Simulation summary

We ran DFT-r2SCAN on KCO in I4/mmm, #139 and found that its formation energy is -0.93 eV per atom.
We ran DFT-r2SCAN on Ca12Al14O33 in I-4 and found that its formation energy is -3.30 eV per atom. In the lab, Ca12Al14O33 (I-43d) shows a formation enthalpy of -19414 kJ/mol (298 K).
We ran r2SCAN+rVV10 on LaIrIn2Te in P4/mmm and found that its formation energy is -0.83 eV per atom.
We ran r2SCAN+U on KCr<sub>2</sub>HfO<sub>8</sub> in C2/m, #12 and found that its formation energy is -2.33 eV per atom.
We ran DFT-r2SCAN on TiNi<sub>15</sub>Zn<sub>4</sub> in P4/mmm, #123 and found that its formation energy is -0.18 eV per atom.
We ran DFT-r2SCAN on Na9Sn4 in P63/mmc and found that its formation energy is -0.25 eV per atom.
We ran DFT-r2SCAN on Ga5Al2 in C2/c and found that its formation energy is 0.11 eV per atom.
We ran r2SCAN+U on NiPtO<sub>3</sub> in R-3, #148 and found that its formation energy is -0.92 eV per atom.